When the reaction O-H* + HfCp2Cl2 → O-Hf(C5H5)Cl2* + CpH (HfCp2Cl2 = dichlorobis(cyclopentadienyl)hafnium) at a full inhibitor layer of (dimethylamino)trimethylsilane (bound by SiMe3(NMe2) + H* → SiC3H9* + C2H7N; 2.8 per nm²), less one molecule per cell, on amorphous SiO2 with 4.1 OH/nm² (1.45 nm² cell) is calculated with optB88-vdW//r2SCAN+rVV10 (remark: not checked against measurements; one patch of a glass that a learned potential made; the slab has a lower form), the saddle-point energy relative to the isolated reactants is 0.95 eV, the activation energy from the adsorbed state is 2.06 eV, the shift of the transition-state energy by the inhibitor, inhibited less uninhibited surface, each at its best site is 1.04 eV, the reaction energy from the separated reactants to the adsorbed products is -0.21 eV and the reaction energy to the fully separated products, referenced to the separated reactants is -0.16 eV.
We ran r2SCAN on HSE06 geometries on the Ni_In defect in bixbyite In2O3 (space group Ia-3, cubic) (charge -1, spin 1, on the In site with 6 O at a mean 2.18 Å, about S6 symmetry, nucleus: Ni with 6 O at 2.15 Å, part of the defect and with the most spin) and found that its net spin within the atom's Voronoi cell is 1.696 electrons.
When 4-atom palladium cluster on the (0001) surface of ruthenium (lowest form found, unreacted with the surface) is calculated with r2SCAN+rVV10 (remark: this method missed its lab check; a larger cell may hold a lower, longer shape; this method wrongly makes the bulk metal magnetic), the E_f/atom, referenced to the bulk metal is 0.07 eV.
We ran r2SCAN+rVV10 on Ba-doped monoclinic ZrO2 (P21/c) with Ba on 3.12% of cation sites and charge-compensating vacancies on 1.56% of O sites (clamped to the polar phase's (111) plane at +2% biaxial strain, in its own lowest orientation, one quasi-random Zr31BaO63 cell) (remark: not checked against measurements) and found that its smallest of the three pseudocubic lattice parameters is 4.987 angstrom, its intermediate pseudocubic lattice parameter is 5.157 angstrom and its max(a_pc, b_pc, c_pc) is 5.351 angstrom.
We ran HSE06 on r2SCAN+rVV10 geometries on Ga-doped layered hexagonal Al0.75Sc0.25N (16.7% of cation sites, layers held flat) (clamped to the wurtzite phase's (0001) plane at +1% biaxial strain, one quasi-random Al28Sc12Ga8N48 cell) (remark: this method missed its lab check) and found that its calculated E_gap (counting any defect levels) is 3.01 eV.
When the gas-phase reaction MgCpEt → MgCp + Et is calculated with PBE0-D3(BJ), the d(Mg-C) to the leaving ligand in the reactant is 2.092 angstrom, the Σ(Wiberg-Mayer bond orders) to the leaving ligand is 0.60, the relaxed force constant of the dissociating bond is 154 N/m, the net Bader charge on the leaving group in the reactant is -0.75 e and the D_e (frozen fragment geometries) is 275 kJ/mol.
We ran r2SCAN on C at the Σ11 STGB (boundary plane (113), tilt axis [1-10]) in fcc Ir (interstitial, 1.17 solute atoms per nm²) and found that its shortest C–Ir interatomic distance is 1.96 angstrom, its Bader charge on the carbon solute is -0.60 e and its grain boundary expansion relative to the clean boundary, measured along the boundary normal is 0.06 angstrom.
When the aqueous conversion of [Ge(C2H5O2)(OH)3] (tetrahedral, singlet, ligand bound by 1 alcohol O, protonated at alcohol O) to [Ge(C2H4O2)(OH)2] (tetrahedral, singlet, ligand bound by 2 alcohol O) (balanced by liquid water; ligand, in any protonation state: ethylene glycol) is calculated with LC-ωPBE-D3(BJ)/SMD//B3LYP-D4 with no outer waters (remark: not checked against measurements), the ΔG⦵ at 25 °C is 5.5 kJ/mol.
We ran LAK + Landauer transport on the Σ = 3 (55-4)_1/(-1-18)_2 asymmetrical [1-10] tilt boundary in b.c.c. niobium (remark: the same calculation in r2SCAN missed its lab check) and found that its AR is 0.487 fΩ m², its 1 − T̄ for electrons incident from the (55-4) grain (T̄ = mean transmission probability) is 47.0 %, its 1 − T̄ for electrons incident from the (-1-18) grain (T̄ = mean transmission probability) is 48.5 % and its Landauer conductance per unit cross-sectional area is 0.9802 ×10¹⁵ S/m².
We ran PBE0-D3(BJ)//ωB97X-D3(BJ) on H⁻ production by DEA to gas-phase YH2(NH2) with YH(NH2) as the neutral fragment (remark: not checked against measurements) and found that its 0 K thermochemical limit for the reaction is 2.32 eV.
When wurtzite GaN co-doped with Li (12.5% of cation sites) and Ti (25% of cation sites) (stress-free, one quasi-random Ga30Ti12Li6N48 cell) is calculated with r2SCAN+rVV10 (remark: not checked against measurements), the v_L along c at constant D is 7.00 km/s.
When adsorbed SiH4 + adsorbed Br → adsorbed SiH3 + adsorbed HBr on Si-terminated TaSi2(10-12) is calculated with r2SCAN+rVV10//rev-vdW-DF2 (remark: the same calculation in rev-vdW-DF2 missed its lab check; only an estimate, as no saddle converged), the reaction barrier referenced to the separately adsorbed reactants is 1.79 eV.
When interstitial H near the interface of Si3N4 on the polar faces of Al0.25Ga0.75N (5.0 Å into the amorphous Si3N4 from interface 1, the metal face, (0001), of Al0.25Ga0.75N against Si3N4, bonded to 1 N at charge +1, bonded to 1 Si at charge -1, Fermi level at the VBM of Al0.25Ga0.75N, against H2 molecules) is calculated with HSE06 (remark: one site in one model; not checked against measurements), the ΔH_f (q = 0) is 2.04 eV and the ΔH_f (q = -1) is 3.60 eV.
When O-adatom-covered ε-TaN(10-11) (N-terminated) (1.12 nm² cell) is calculated with r2SCAN+rVV10//rev-vdW-DF2 (remark: not checked against measurements; the surface itself rearranges; at best metastable in rev-vdW-DF2; may be far too high, as forms that rebuild the surface were set aside), the average formation energy per adsorbed species at 21.4 per square nanometre, relative to O2 in the gas phase is -2.47 eV.
When a top Zr atom (originally bonded to 6 O) carrying 1 OiPr (the surface has 1 H on its O atoms) on pristine monoclinic ZrO2(-111) (1.33 nm² cell) is calculated with r2SCAN+rVV10, the q_Bader(Zr) is 2.69 e, the total Bader charge of the ligands is -0.70 e, the displacement of the Zr atom away from the surface is 0.00 angstrom, the shortest Zr–surface bond length is 2.04 angstrom and the number of bonds anchoring the zirconium atom to the surface that remain is 6.
When Cu on W(100) in pseudomorphic registry is calculated with PBEsol (remark: the same calculation in r2SCAN+rVV10 missed its lab check on wetting), the per-atom energy of deposited monolayer 1 relative to the unstrained bulk metal (negative if the film wets the substrate) is -0.51 eV, the incremental formation energy per atom of layer 2 vs. unstrained bulk metal is -0.22 eV, the incremental formation energy per atom of layer 3 vs. unstrained bulk metal is 0.24 eV, the γ(1 ML/substrate) − γ(bare substrate), with μ_metal = E_bulk is -0.82 J/m2, the energy released per atom on forming the first monolayer from free gas-phase atoms (positive if exothermic) is 4.58 eV and the energy per atom to bury the first monolayer beneath the top substrate layer is 1.59 eV.
We ran PBE0-D3(BJ)/SMD//B3LYP-D4 with no outer waters and a literature proton hydration energy on the aqueous ligand substitution [TiCl3(OH)(H2O)2] + H⁺ + Cl⁻ → [TiCl4(H2O)2] + H2O (remark: not checked against measurements, and ωB97M-V/SMD's mean absolute error on binding constants is 8.1 log units) and found that its decadic logarithm of K_eq at 25 °C is 2.8.
When the gas-phase electron-impact dissociative ionization SO(OH) + e⁻ → O⁺ + S(OH) + 2e⁻ is calculated with CCSD(T)//ωB97X-D3(BJ) (remark: not checked against measurements), the 0 K thermochemical limit for the reaction is 18.38 eV.
When a Ga atom (bonded to 4 O; 3.49 Å from the defect) at an O vacancy (charge 0; the missing O was bonded to 3 Ga; nearest metals Ga at 1.4 Å, Ga at 1.6 Å, Ga at 3.3 Å, Zn at 3.3 Å and Zn at 3.3 Å) in amorphous multicomponent oxide with In, Ga and Zn cations in a mole ratio of 1:3:2 is calculated with r2SCAN (remark: such values missed their lab check; a learned potential made the glass), the ⁷¹Ga NMR quadrupolar coupling parameter C_Q is -12.3 MHz and the asymmetry parameter η of the electric field gradient tensor is 0.41.
We ran r2SCAN on the H_i defect in AlTa2C (space group P6_3/mmc, hexagonal) (another low site, H next to 3 Ta and 3 Al and 1 C, 2.09 Å from the nearest ideal Ta site) (remark: not checked against measurements) and found that its energy relative to the most stable r2SCAN site (H with 3 Al and 2 Ta neighbors) excluding zero-point energy is 0.01 eV.
When N on O's site in amorphous InGaZnO4 of low density (5.24 g/cm³) (charge +1, as N bonded to an O, with O bonded to In at 2.28 Å, In at 2.29 Å, Zn at 2.36 Å, In at 2.61 Å, and N bonded to Ga at 1.91 Å, Zn at 1.94 Å, In at 2.21 Å) is calculated with r2SCAN (remark: a learned potential made the glass), the d_O-N is 1.528 angstrom, the maximum harmonic wavenumber ν̃_max of the defect atoms, host held fixed is 787 cm-1, the Bader charge q_Bader of that O is -0.89 e and the Bader charge q_Bader of that N is -0.94 e.
When gaseous InCl2(Me-amd)⁻ (doublet, anion of: dichloro(N,N'-dimethylacetamidinato)indium) is calculated with ωB97X-D3(BJ), the ZPE correction is 3.601 eV.
We ran rev-vdW-DF2 on CH3C(CH2)(CH3)N on the Si-terminated (110) surface of Mo3Si and found that its net charge of the adsorbed species by Bader analysis is -1.74 e, its ΔWF on adsorption, 1.35 nm² per adsorbate is -0.44 eV and its wavenumber of the stiffest harmonic adsorbate mode is 3015 cm-1.
When the reaction N-H* + Hf(NMe2)4 → N-Hf(NMe2)3* + HNMe2 (Hf(NMe2)4 = tetrakis(dimethylamido)hafnium) at a full inhibitor layer of 1,2,4-triazole (bound by triazole + NH2* → C2H2N3* + NH3; 3.4 per nm²) on amorphous Si3N4 with 4.3 NH2 and 4.3 NH per nm² (1.16 nm² cell, gas at 10 Pa) is calculated with transition-state theory on ωB97M-V//r2SCAN+rVV10 (remark: not checked against measurements; its edge-sharing tetrahedra may be unusually reactive; no saddle was found; one patch of a glass that a learned potential made; the products lie above the transition state; the slab has a lower form; with estimated vibrations), the decadic logarithm of the reaction probability per incident molecule at 250 °C is -8.4.
When the reaction SiCl2(g) + H* → SiHCl2* (insertion in a surface bond) at a surface Si atom on biaxially strained H-covered Si(001)-(2×1), ε = −1.5% (2.29 nm² cell) is calculated with transition-state theory on ωB97M-V//r2SCAN+rVV10 (remark: not checked against measurements), the log rate (base 10, s⁻¹ per free site) with the gas at 1 Torr as the initial state, at 400 °C is -1.1, the log rate (base 10, s⁻¹ per free site) with the gas at 1 Torr as the initial state, at 600 °C is -0.5, the log rate (base 10, s⁻¹ per free site) with the gas at 1 Torr as the initial state, at 800 °C is 0.0, the log rate (base 10, s⁻¹ per free site) with the gas at 1 Torr as the initial state, at 1000 °C is 0.3, the log10 of the rate constant in s⁻¹ from the adsorbed state at 400 °C is 6.8 and the log10 of the rate constant in s⁻¹ from the adsorbed state at 600 °C is 8.1.
We ran r2SCAN-D4//ωB97X-D3(BJ) on dissociative electron capture by gaseous AlH(CF3) to give Al(CF3)⁻ and atomic hydrogen (remark: not checked against measurements) and found that its 0 K thermochemical limit for the reaction is 1.25 eV.
When the gas-phase ion-pair formation e⁻ + Hf(OMe)4(PH3) → Hf(OMe)4⁻ + PH3⁺ + e⁻ is calculated with PBE0-D3(BJ)//ωB97X-D3(BJ) (remark: not checked against measurements), the 0 K thermochemical limit for the reaction is 10.54 eV.
When the reaction chd* → cyclo[CH2CHCHCHCHCH]* + H* on Si-terminated tetragonal MoSi2(112) (chd: 1,3-cyclohexadiene) is calculated with harmonic transition-state theory on rev-vdW-DF2 (remark: this method missed its lab check on barriers), the log10 k_fwd (s⁻¹) at 200 °C is 0.3, the log10 k_fwd (s⁻¹) at 300 °C is 2.7, the log10 k_fwd (s⁻¹) at 400 °C is 4.4, the log10 of the backward rate constant in site⁻¹ s⁻¹ at 300 °C and unit coverages is 2.9 and the log10 of the probability of reaction per surface impingement from the gas at 300 °C is 0.0.
When the reaction Ni(dmap)2* + H* → Ni(dmap)* + Hdmap* on Ni(111) (Hdmap: 1-dimethylamino-2-propanol, dmap: 1-dimethylamino-2-propoxide) is calculated with RPBE//rev-vdW-DF2 (remark: the saddle is only one stage's, and another may be higher; DFT didn't follow the whole path), the reaction barrier referenced to the separately adsorbed reactants is 1.03 eV.
We ran PBE0-D3(BJ)//ωB97X-D3(BJ) on the gas-phase abstraction Ir(EtCp)(cod) + OH → Ir(cyclo[CH2CH2CHCHCH2CHCHCH])(EtCp) + H2O (cod: 1,5-cyclooctadiene) (remark: the same calculation in ωB97M-V missed its lab check on activation energies) and found that its activation enthalpy ΔH‡ at 298 K for the doublet pathway from isolated reactants is -31.4 kJ/mol.
When interstitial O in amorphous In-Ga-Zn-O with an In:Ga:Zn atomic ratio of 1:3:6 (at a site where it rests at charge 0 as a peroxide ion, with O bonded to Zn at 1.92 Å, Zn at 1.95 Å, Zn at 2.24 Å, and O bonded to Zn at 1.98 Å, Zn at 2.10 Å) is calculated with HSE06 (remark: a learned potential made the glass; not checked against measurements, and a related check on crystals missed; a single hole may be bound too weakly; one site in one model; includes a lasting rearrangement of the glass), the effective electron correlation energy (U) is -0.92 eV.
When the gas-phase protolysis Ru(C2H5)Cp(CO)2 + H2O2 → Ru(OOH)Cp(CO)2 + C2H6 is calculated with transition-state theory with Eckart tunneling on PW6B95-D3(BJ)//ωB97X-D3(BJ) (remark: the same calculation in ωB97M-V missed its lab check on rates), the log₁₀ of the rate coefficient in cm³ molecule⁻¹ s⁻¹ at 100 °C in the high-pressure limit is -41.3, the log₁₀ of the rate coefficient in cm³ molecule⁻¹ s⁻¹ at 200 °C in the high-pressure limit is -35.7, the log₁₀ of the rate coefficient in cm³ molecule⁻¹ s⁻¹ at 300 °C in the high-pressure limit is -31.9 and the log₁₀ of the rate coefficient in cm³ molecule⁻¹ s⁻¹ at 400 °C in the high-pressure limit is -29.3.